With DFT-HSE06, we obtain for AlCuTe4Zn2 (I-42m, No. 121) a calculated band gap of 2.26 eV. With r²SCAN+rVV10, we obtain for Cl9Cs5V2 (F222, No. 22) a calculated band gap of 2.57 eV. With r²SCAN+rVV10, we obtain for RbPdAuCl4 (P21/m) a calculated band gap of 1.60 eV. With PBE+D3, we obtain for N2O4S4 (P1, No. 1) a calculated band gap of 1.36 eV. Calculations on BrH4OP (Cm, No. 8) with r²SCAN+D4 yield a calculated band gap of 3.71 eV. Calculations on CsO3P (P212121, No. 19) with DD-r²SCANH with spin-orbit coupling yield a calculated band gap of 9.79 eV. Calculations on IrPSe (P213, No. 198) with DD-r²SCANH with spin-orbit coupling yield a calculated band gap of 2.04 eV. With DFT-r2SCAN, we obtain for TbAuHg6 (Fm-3m) (remark: 4f levels left out) a calculated band gap of 0.00 eV. Calculations on KAl2F7 (I4/mmm) with DFT-HSE06 yield a calculated band gap of 7.32 eV. With DFT-r2SCAN, we obtain for As3LiZn4 (R-3m, No. 166) a calculated band gap of 0.35 eV. Calculations on F2HLuO (Pnma, No. 62) with DFT-HSE06 yield a calculated band gap of 7.50 eV. With DFT-r2SCAN, we obtain for C2N2O2Sr (Fdd2, No. 43) a calculated band gap of 5.68 eV. Calculations on RbSrBi (P63/mmc) with DFT-HSE06 yield a calculated band gap of 0.30 eV. Calculations on F9Hg4 (P-42m, No. 111) with DFT-HSE06 yield a calculated band gap of 0.00 eV. With DD-r²SCANH with spin-orbit coupling, we obtain for Bi2LiO6Sb (R3, No. 146) a calculated band gap of 4.39 eV. Calculations on K2O3Si (Cmcm, No. 63) with DFT-HSE06 yield a calculated band gap of 5.57 eV. Calculations on NiMnF6 (R-3) with DFT-HSE06 yield a calculated band gap of 3.74 eV. Calculations on Hg3K2Te4 (C222, No. 21) with HSEsol yield a calculated band gap of 0.88 eV. Calculations on Nd2O3 (P4/mbm, No. 127) with DFT-HSE06 (remark: 4f levels left out) yield a calculated band gap of 2.19 eV. When Nd2O3 (P-3m1) is measured, the band gap is 4.4 eV. Calculations on CaMn2P2 (P-3m1, No. 164) with DFT-r2SCAN yield a calculated band gap of 0.91 eV. With DFT-HSE06, we obtain for SrBeCm2O5 (C2, No. 5) a calculated band gap of 4.82 eV. Calculations on Rb2HgF4 (I4/mmm) with DFT-HSE06 yield a calculated band gap of 3.66 eV. With DFT-PBE, we obtain for LuCrB4 (Cmmm) (no spin) a calculated band gap of 0.00 eV. Calculations on Be2Tc (P63/mmc, No. 194) with DFT-PBE yield a calculated band gap of 0.00 eV.